First-principles data

| crystal | space group | theory | remark | mixing energy relative to W and Fe in the Im-3m structure [meV/atom] |
|---|---|---|---|---|
| WFe | Pm-3m | DFT (LDA) | doubtful: it includes the strain energy of another functional's geometry | 152.6 |